Relaxed structures from a DFT study of an ordered monolayer of the thiol C11H24OS (R-SH → RS* + ½ H2, R = 11-hydroxyundecyl) on bare Pt(111)

They can include metastable forms, forms that only their symmetry keeps from distorting, and reference structures, such as a clean host or a free molecule. Many lattices were held, and may come from another functional. Learned potentials proposed many of the starting structures, and made any amorphous part.

A slab (11 C, 23 H, 1 O, 12 Pt and 1 S atoms), relaxed in rev-vdW-DF2 with the first 6 atoms held:
48
Lattice="-4.1634 2.4037 0 0 -4.8075 0 0 0 42" pbc="T T F"
Pt 0 -3.205 1
Pt -1.388 -0.801 1
Pt -2.776 1.603 1
Pt -2.776 -1.603 3.266
Pt 0 -1.603 3.266
Pt -1.388 0.801 3.266
Pt -1.396 -2.409 5.535
Pt -2.78 -0.051 5.572
Pt -0.047 0.022 5.575
Pt -2.925 1.512 7.741
Pt -0.16 -3.344 7.977
Pt -1.59 -0.883 7.982
S -0.659 -1.979 9.799
H -2.256 1.078 10.314
C -1.923 -2.826 10.847
H -2.784 -2.142 10.936
H -0.365 -3.729 12.041
C -1.314 -3.181 12.199
H -2.486 -0.166 12.448
H -1.057 -2.262 12.759
C -2.264 0.754 13.02
H -3.233 1.278 13.136
H -0.738 -0.119 14.284
C -1.721 0.379 14.398
H -2.853 -1.45 14.58
H -1.527 -3.511 14.986
C -2.662 -0.537 15.176
H -3.645 -0.039 15.285
H -1.155 -1.43 16.448
C -2.139 -0.933 16.556
H -3.274 -2.764 16.717
H -1.949 -0.022 17.156
C -3.084 -1.856 17.321
H -4.068 -1.36 17.432
H -1.576 -2.756 18.584
C -2.56 -2.262 18.697
H -3.695 0.715 18.83
H -2.374 -1.357 19.306
C -3.504 1.612 19.45
H -0.322 -0.295 19.569
H -2.007 0.657 20.689
C -2.971 1.183 20.817
H -0.04 -2.993 20.887
H -2.77 -2.74 21.446
C -3.917 0.252 21.55
H -0.679 -1.619 21.839
O -3.233 -0.248 22.715
H -3.875 -0.728 23.27

A slab (11 C, 23 H, 1 O, 12 Pt and 1 S atoms), relaxed in rev-vdW-DF2 with the first 6 atoms held:
48
Lattice="-4.1634 2.4037 0 0 -4.8075 0 0 0 42" pbc="T T F"
Pt 0 -3.205 1
Pt -1.388 -0.801 1
Pt -2.776 1.603 1
Pt -2.776 -1.603 3.266
Pt 0 -1.603 3.266
Pt -1.388 0.801 3.266
Pt -0.004 -0.003 5.532
Pt -1.389 -2.451 5.573
Pt -2.817 0.023 5.575
Pt -1.516 -0.88 7.741
Pt -0.192 -3.271 7.971
Pt -2.927 1.462 7.98
S -3.345 -1.932 9.755
H -1.246 -0.653 10.5
C -0.396 -0.159 10.995
H -1.452 -3.11 11.272
H -3.991 1.491 11.571
C -0.812 -3.789 11.867
H -4.072 -0.801 12.128
H -2.416 0.014 12.933
C -1.518 0.617 13.163
H -2.595 -2.33 13.394
H -0.855 -0.038 13.759
C -1.913 -2.968 13.989
H -1.01 -2.35 14.165
H -3.475 0.916 15.175
C -2.563 -3.285 15.335
H -3.611 -1.404 15.507
H -1.883 0.892 15.938
C -2.92 -2.021 16.114
H -2.006 -1.408 16.239
H -0.297 -0.478 17.373
C -3.542 -2.274 17.487
H -0.403 -2.78 17.612
H -2.852 -2.885 18.099
C -3.876 -0.983 18.23
H -2.954 -0.378 18.33
H -1.242 0.591 19.521
C -0.324 -3.606 19.613
H -1.343 -1.692 19.714
H -3.793 -1.794 20.236
C -0.65 -2.298 20.327
H -3.891 0.703 20.443
H -2.203 -3.09 21.616
C -1.266 -2.506 21.696
H -0.573 -3.082 22.341
O -1.528 -1.202 22.263
H -2.028 -1.323 23.09

A slab (11 C, 23 H, 1 O, 12 Pt and 1 S atoms), relaxed in rev-vdW-DF2 with the first 6 atoms held:
48
Lattice="-4.1634 2.4037 0 0 -4.8075 0 0 0 42" pbc="T T F"
Pt 0 -3.205 1
Pt -1.388 -0.801 1
Pt -2.776 1.603 1
Pt -2.776 -1.603 3.266
Pt 0 -1.603 3.266
Pt -1.388 0.801 3.266
Pt -2.775 0.023 5.539
Pt -0.044 -4.765 5.576
Pt -1.346 -2.363 5.571
Pt -2.773 -3.009 7.74
Pt -0.035 -2.964 7.986
Pt -1.351 -0.571 7.982
S -2.783 -0.811 9.803
H -2.054 -3.361 10.301
C -2.675 0.715 10.839
H -3.695 1.127 10.924
H -1.118 -0.179 12.04
C -2.066 0.372 12.194
H -1.098 -2.522 12.426
H -2.734 -0.303 12.759
C -1.782 -3.172 13.007
H -2.718 -2.593 13.123
H -0.256 -4.049 14.268
C -1.179 -3.448 14.383
H -0.163 -1.55 14.557
H -1.874 0.734 14.975
C -0.856 -2.172 15.156
H -1.78 -1.57 15.265
H -3.49 -0.619 16.428
C -0.25 -2.421 16.536
H -3.401 1.886 16.686
H -0.942 -3.039 17.138
C -4.09 1.268 17.293
H -0.851 -0.536 17.402
H -2.552 0.428 18.56
C -3.475 1.03 18.672
H -2.471 -1.871 18.794
H -4.162 0.415 19.283
C -3.145 -2.489 19.419
H -4.069 -1.892 19.543
H -1.563 -3.309 20.651
C -2.494 -2.728 20.783
H -1.55 -0.782 20.842
H -3.163 1.472 21.421
C -2.147 -1.433 21.502
H -3.067 -0.88 21.773
O -1.32 -1.639 22.661
H -1.818 -2.185 23.298

A slab (22 C, 46 H, 2 O, 28 Pt and 2 S atoms), relaxed in rev-vdW-DF2 with the first 14 atoms held:
100
Lattice="-9.7146 -2.4037 0 0 -4.8075 0 0 0 42" pbc="T T F"
Pt -6.939 -5.609 1
Pt -4.163 -5.609 1
Pt -8.327 -3.205 1
Pt -5.551 -3.205 1
Pt -2.776 -3.205 1
Pt 0 -3.205 1
Pt -1.388 -0.801 1
Pt -8.327 -6.41 3.266
Pt -6.939 -4.006 3.266
Pt -4.163 -4.006 3.266
Pt -1.388 -4.006 3.266
Pt -5.551 -1.603 3.266
Pt -2.776 -1.603 3.266
Pt 0 -1.603 3.266
Pt -8.32 -4.862 5.547
Pt -9.704 -2.412 5.547
Pt -6.892 -2.421 5.509
Pt -4.136 -2.402 5.546
Pt -2.767 -4.856 5.586
Pt -5.501 -4.774 5.594
Pt -1.344 -2.381 5.583
Pt -6.817 -5.673 7.803
Pt -8.158 -3.285 7.761
Pt -2.651 -3.279 7.755
Pt -9.516 -5.671 7.953
Pt -3.978 -5.683 8.013
Pt -5.428 -3.327 7.963
Pt -1.229 -0.926 7.987
S -0.706 -4.361 9.773
S -5.015 -1.957 9.794
H -8.367 -3.245 10.129
H -3.214 -3.53 10.316
C -9.066 -2.686 10.783
H -7.767 -5.78 10.876
C -3.876 -2.893 10.921
H -2.381 -1.383 11.246
H -9.572 -3.415 11.442
H -4.565 -3.552 11.484
C -8.348 -6.411 11.575
C -3.094 -1.975 11.85
H -9.084 -5.749 12.072
H -6.724 -2.916 12.128
H -3.774 -1.25 12.338
H -1.69 -3.52 12.42
C -7.433 -2.227 12.626
H -5.996 -5.424 12.787
C -2.343 -2.779 12.92
H -8.04 -2.857 13.306
H -0.784 -1.317 13.269
C -6.658 -6.012 13.454
H -3.069 -3.37 13.515
H -7.362 -5.286 13.905
C -1.508 -1.911 13.862
H -5.159 -2.622 14.1
H -0.124 -3.485 14.421
H -2.16 -1.169 14.361
C -5.837 -1.873 14.554
H -4.32 -5.149 14.771
C -0.747 -2.714 14.918
H -8.849 -3.7 15.18
H -6.52 -2.45 15.208
C -5.021 -5.719 15.414
H -1.469 -3.272 15.547
C -9.576 -4.248 15.812
H -5.691 -4.966 15.872
H -3.599 -2.415 16.043
H -0.481 -1.065 16.297
H -8.196 -5.813 16.397
C -4.239 -1.639 16.507
H -2.665 -4.98 16.726
C -8.816 -5.033 16.881
H -7.212 -3.602 17.113
H -4.951 -2.189 17.153
C -3.376 -5.532 17.373
H -9.538 -5.578 17.521
C -7.93 -4.148 17.758
H -4.009 -4.759 17.85
H -1.978 -2.265 17.958
H -8.545 -3.369 18.247
H -6.533 -5.695 18.331
C -2.594 -1.484 18.446
H -0.978 -4.858 18.628
C -7.154 -4.921 18.824
H -5.575 -3.446 19.012
H -3.298 -2.029 19.105
C -1.693 -0.578 19.287
H -7.86 -5.469 19.477
C -6.26 -4.013 19.671
H -2.304 -4.611 19.789
H -0.33 -2.168 19.852
H -4.844 -5.579 20.163
H -6.888 -3.272 20.202
C -0.903 -1.356 20.331
C -5.418 -4.789 20.675
O -9.632 -2.955 21.006
H -1.594 -1.823 21.061
O -4.426 -3.976 21.331
H -6.072 -5.284 21.421
H -0.386 -4.669 21.511
H -4.887 -3.289 21.848

A slab (22 C, 46 H, 2 O, 28 Pt and 2 S atoms), relaxed in rev-vdW-DF2 with the first 14 atoms held:
100
Lattice="-9.7146 -2.4037 0 0 -4.8075 0 0 0 42" pbc="T T F"
Pt -6.939 -5.609 1
Pt -4.163 -5.609 1
Pt -8.327 -3.205 1
Pt -5.551 -3.205 1
Pt -2.776 -3.205 1
Pt 0 -3.205 1
Pt -1.388 -0.801 1
Pt -8.327 -6.41 3.266
Pt -6.939 -4.006 3.266
Pt -4.163 -4.006 3.266
Pt -1.388 -4.006 3.266
Pt -5.551 -1.603 3.266
Pt -2.776 -1.603 3.266
Pt 0 -1.603 3.266
Pt -9.7 -2.409 5.547
Pt -6.89 -2.418 5.511
Pt -4.135 -2.399 5.547
Pt -8.317 -4.859 5.551
Pt -2.766 -4.852 5.588
Pt -5.5 -4.771 5.596
Pt -1.341 -2.379 5.582
Pt -6.809 -5.67 7.809
Pt -8.151 -3.28 7.766
Pt -2.643 -3.274 7.756
Pt -9.509 -5.665 7.956
Pt -3.972 -5.68 8.016
Pt -5.422 -3.322 7.966
Pt -1.223 -0.919 7.985
S -0.705 -4.355 9.773
S -5.001 -1.957 9.8
H -8.375 -3.251 10.122
H -3.25 -3.588 10.323
C -9.068 -2.686 10.779
H -7.751 -5.794 10.866
C -3.876 -2.914 10.926
H -2.304 -1.476 11.213
H -9.575 -3.413 11.439
H -4.583 -3.535 11.509
C -8.337 -6.418 11.568
C -3.042 -2.02 11.833
H -9.063 -5.748 12.068
H -6.737 -2.956 12.108
H -3.68 -1.252 12.312
H -1.709 -3.621 12.421
C -7.424 -2.249 12.612
H -5.945 -5.483 12.759
C -2.326 -2.844 12.912
H -0.713 -1.437 13.238
H -8.038 -2.865 13.3
C -6.616 -6.055 13.432
H -3.077 -3.39 13.516
C -1.449 -2.002 13.841
H -7.297 -5.311 13.891
H -5.149 -2.705 14.062
H -2.07 -1.236 14.345
H -0.09 -3.6 14.394
C -5.803 -1.939 14.524
H -4.245 -5.256 14.731
C -0.702 -2.823 14.894
H -8.79 -3.824 15.158
H -6.495 -2.5 15.183
C -4.955 -5.809 15.379
H -1.431 -3.373 15.522
H -5.603 -5.04 15.843
C -9.52 -4.369 15.789
H -3.551 -2.526 15.998
H -0.417 -1.184 16.28
H -8.142 -5.94 16.366
C -4.183 -1.746 16.467
H -2.594 -5.104 16.692
C -8.761 -5.162 16.854
H -7.158 -3.732 17.094
H -4.901 -2.292 17.11
C -3.312 -0.843 17.337
H -9.483 -5.71 17.491
C -7.876 -4.281 17.736
H -3.94 -4.872 17.811
H -1.92 -2.387 17.932
H -8.493 -3.504 18.226
H -6.481 -5.832 18.309
C -2.541 -1.607 18.413
H -0.926 -4.982 18.611
C -7.1 -5.056 18.801
H -5.517 -3.586 18.986
H -3.252 -2.151 19.065
C -1.651 -0.698 19.263
H -7.807 -5.601 19.455
C -6.205 -4.147 19.646
H -2.269 -4.727 19.75
H -0.289 -2.277 19.864
H -4.796 -5.715 20.154
H -6.832 -3.402 20.171
C -0.876 -1.466 20.326
C -5.368 -4.919 20.658
O -9.625 -3.053 21.015
H -1.579 -1.931 21.046
O -4.374 -4.104 21.309
H -6.025 -5.405 21.408
H -0.394 -4.768 21.508
H -4.833 -3.411 21.82

A slab (22 C, 46 H, 2 O, 28 Pt and 2 S atoms), relaxed in rev-vdW-DF2 with the first 14 atoms held:
100
Lattice="-9.7146 -2.4037 0 0 -4.8075 0 0 0 42" pbc="T T F"
Pt -6.939 -5.609 1
Pt -4.163 -5.609 1
Pt -8.327 -3.205 1
Pt -5.551 -3.205 1
Pt -2.776 -3.205 1
Pt 0 -3.205 1
Pt -1.388 -0.801 1
Pt -8.327 -6.41 3.266
Pt -6.939 -4.006 3.266
Pt -4.163 -4.006 3.266
Pt -1.388 -4.006 3.266
Pt -5.551 -1.603 3.266
Pt -2.776 -1.603 3.266
Pt 0 -1.603 3.266
Pt -8.318 -4.763 5.54
Pt -2.79 -4.763 5.54
Pt -6.937 -2.35 5.509
Pt -4.168 -2.344 5.509
Pt -0.054 -4.743 5.589
Pt -1.337 -2.343 5.585
Pt -5.553 -4.786 5.662
Pt -8.306 -3.014 7.737
Pt -2.804 -3.018 7.731
Pt -5.556 -3.004 7.855
Pt -6.906 -5.419 7.967
Pt -4.209 -5.395 7.988
Pt -0.027 -2.942 8.003
Pt -1.36 -0.556 7.979
S -8.302 -5.632 9.81
S -2.795 -0.862 9.782
H -7.631 -3.324 10.158
H -2.432 -3.317 10.218
C -2.73 -4.171 10.843
C -7.938 -4.138 10.832
H -3.755 -3.991 11.208
H -6.001 -4.965 11.311
H -8.878 -3.844 11.328
H -0.803 -4.834 11.529
C -6.834 -4.461 11.837
H -5.826 -2.553 11.751
H -0.95 -2.404 11.937
C -1.726 -4.405 11.964
C -6.317 -3.188 12.514
H -7.208 -5.169 12.597
H -2.117 -5.147 12.684
C -1.361 -3.109 12.681
H -7.177 -2.6 12.891
H -2.275 -2.629 13.081
H -4.503 -4.066 13.32
H -9.192 -6.279 13.405
H -4.305 -1.569 13.548
H -9.114 -3.794 13.713
C -5.355 -3.454 13.673
C -0.353 -3.328 13.807
C -4.827 -2.174 14.316
H -5.866 -4.066 14.441
C -9.595 -4.443 14.47
H -0.796 -3.993 14.574
H -5.683 -1.555 14.652
H -0.756 -1.473 14.839
H -3.036 -3.04 15.175
H -7.757 -5.27 15.254
H -2.859 -5.332 15.35
H -7.621 -2.773 15.526
C -3.89 -2.417 15.5
C -8.623 -4.685 15.623
C -3.367 -1.129 16.129
C -8.123 -3.405 16.283
H -4.419 -3.012 16.268
H -9.11 -5.323 16.385
H -4.223 -5.321 16.467
H -8.988 -2.815 16.641
H -1.547 -1.954 16.96
H -6.305 -4.257 17.075
H -1.403 -4.258 17.134
H -6.198 -1.737 17.339
C -2.411 -1.353 17.301
C -7.165 -3.663 17.444
C -1.908 -4.857 17.917
C -6.651 -2.39 18.109
H -2.909 -1.955 18.081
H -7.664 -4.296 18.203
H -2.775 -4.251 18.244
H -7.499 -6.637 18.541
H -4.768 -3.236 18.777
H -0.089 -0.853 18.786
H -0.028 -3.132 18.852
H -4.697 -5.524 19.06
C -0.963 -0.255 19.101
C -5.618 -2.669 19.201
C -0.468 -3.747 19.665
C -5.076 -1.4 19.837
H -1.48 -0.82 19.895
H -6.07 -3.307 19.984
H -1.309 -3.175 20.099
H -5.884 -5.677 20.378
O -9.184 -6.424 20.669
O -3.951 -1.631 20.705
H -9.02 -5.601 21.165
H -4.216 -2.274 21.389

A slab (11 C, 23 H, 1 O, 16 Pt and 1 S atoms), relaxed in rev-vdW-DF2 with the first 8 atoms held:
52
Lattice="-5.5512 0 0 0 -4.8075 0 0 0 42" pbc="T T F"
Pt -2.776 -3.205 1
Pt 0 -3.205 1
Pt -4.163 -0.801 1
Pt -1.388 -0.801 1
Pt -4.163 -4.006 3.266
Pt -1.388 -4.006 3.266
Pt -2.776 -1.603 3.266
Pt 0 -1.603 3.266
Pt -4.151 -2.405 5.533
Pt -1.398 -2.404 5.534
Pt -5.55 -0.016 5.528
Pt -2.773 -0.043 5.66
Pt 0 -3.165 7.736
Pt -2.774 -3.15 7.87
Pt -4.137 -0.75 7.98
Pt -1.416 -0.746 7.991
S -5.542 -0.584 9.806
H -3.599 -2.913 10.462
H -0.514 -2.879 10.459
C -5.518 -2.046 10.924
C -4.101 -2.435 11.33
H -3.51 -1.528 11.565
H -0.547 -1.691 11.798
H -2.215 -4.348 12.105
H -4.729 -4.261 12.308
C -4.104 -3.377 12.536
C -2.706 -3.834 12.956
H -2.08 -2.947 13.177
H -4.594 -2.874 13.394
H -0.807 -0.883 13.863
H -3.331 -0.847 13.952
C -2.733 -4.75 14.18
C -1.349 -0.36 14.676
H -0.75 -4.262 14.898
H -3.272 -4.237 15.001
H -5.054 -2.244 15.542
H -2.013 -2.15 15.696
C -1.392 -1.258 15.913
C -0.005 -1.708 16.372
H -4.928 -0.82 16.576
H -1.902 -0.728 16.741
H -3.715 -3.62 17.129
H -0.671 -3.488 17.41
C -0.02 -2.613 17.606
C -4.17 -3.094 17.989
H -3.521 -2.224 18.209
H -0.484 -2.07 18.454
H -4.836 -0.088 18.999
C -4.162 -4.042 19.181
O -2.868 -4.629 19.415
H -2.245 -3.907 19.625
H -4.521 -3.523 20.092

A slab (11 C, 23 H, 1 O, 16 Pt and 1 S atoms), relaxed in rev-vdW-DF2 with the first 8 atoms held:
52
Lattice="-5.5512 0 0 0 -4.8075 0 0 0 42" pbc="T T F"
Pt -2.776 -3.205 1
Pt 0 -3.205 1
Pt -4.163 -0.801 1
Pt -1.388 -0.801 1
Pt -4.163 -4.006 3.266
Pt -1.388 -4.006 3.266
Pt -2.776 -1.603 3.266
Pt 0 -1.603 3.266
Pt -2.829 -0.043 5.524
Pt -1.399 -2.481 5.563
Pt -4.212 -2.399 5.6
Pt -0.033 -0.035 5.559
Pt -2.906 -3.312 7.816
Pt -1.568 -0.929 7.796
Pt -0.198 -3.318 7.98
Pt -4.316 -0.965 7.986
S -4.793 -4.399 9.795
H -1.211 -0.986 10.23
H -1.943 -3.454 10.658
C -0.591 -0.304 10.843
C -1.417 -3.997 11.468
H -0.056 -0.903 11.604
H -0.748 -3.266 11.961
H -3.083 -0.466 11.986
H -3.813 -2.884 12.262
C -2.432 -4.528 12.481
C -3.286 -3.411 13.083
H -1.903 -0.261 13.292
H -4.978 -4.642 13.644
H -2.623 -2.659 13.552
H -0.104 -2.224 13.932
C -4.3 -3.903 14.114
C -5.126 -2.776 14.735
H -3.77 -4.451 14.918
H -4.445 -2.041 15.202
H -1.269 -3.996 15.301
H -1.941 -1.581 15.562
C -0.592 -3.257 15.77
C -1.414 -2.12 16.375
H -0.066 -3.802 16.578
H -0.74 -1.378 16.841
H -3.099 -3.349 16.963
H -3.809 -0.935 17.136
C -2.435 -2.587 17.412
C -3.279 -1.439 17.967
H -1.903 -3.097 18.239
H -2.626 -0.676 18.426
H -4.947 -2.693 18.558
C -4.31 -1.894 18.982
O -5.108 -0.744 19.343
H -3.81 -2.314 19.877
H -0.23 -1.027 19.988

A slab (11 C, 23 H, 1 O, 16 Pt and 1 S atoms), relaxed in rev-vdW-DF2 with the first 8 atoms held:
52
Lattice="2.7756 4.8075 0 -2.7756 4.8075 0 0 0 42" pbc="T T F"
Pt 0 1.603 1
Pt -1.388 4.006 1
Pt 1.388 4.006 1
Pt 0 6.41 1
Pt 0 3.205 3.266
Pt -1.388 5.609 3.266
Pt 1.388 5.609 3.266
Pt 0 8.012 3.266
Pt 2.736 4.776 5.522
Pt 1.338 7.195 5.522
Pt 1.349 2.383 5.562
Pt -0.005 4.805 5.658
Pt -0.169 1.51 7.781
Pt -1.534 3.926 7.82
Pt 1.2 3.94 8
Pt -0.16 6.285 7.994
S -0.603 7.66 9.803
H -0.042 1.892 10.196
C 0.839 2.096 10.837
H -1.216 4.88 10.768
C -1.451 5.642 11.536
H 0.566 2.892 11.557
H 2.108 4.907 11.941
H -0.511 5.847 12.084
C -2.509 5.105 12.504
H 0.938 7.858 12.475
C -2.066 3.832 13.227
H 0.017 1.076 13.251
H 1.5 3.09 13.676
H -1.116 4.028 13.765
C -0.332 8.115 14.216
H 0.373 6.065 14.252
H 2.195 4.106 14.942
C 0.116 6.865 14.975
H -1.867 6.112 15.402
H 1.052 7.088 15.523
H -0.22 4.304 16.019
C -0.936 6.345 15.955
C -0.488 5.107 16.734
H -1.203 7.152 16.664
H -2.486 4.379 17.148
H 0.435 5.335 17.301
H -0.836 2.533 17.703
C -1.55 4.583 17.703
C -1.105 3.315 18.436
H -1.8 5.369 18.44
H -0.336 7.381 18.783
H -0.194 3.538 19.025
C 0.589 7.566 19.354
O 0.933 6.29 19.925
H 0.343 8.297 20.15
H 1.732 6.406 20.472
